Calculated properties

magnesium indium niobium oxide Mg₂InNbO₆ (space group R3), fixed Mg₂LaNbO₆ cell by MACE-MPA-0 (machine-learned potential) → minimum optical phonon frequency ω_min at the Γ point (imaginary modes negative) 131.1 cm^-1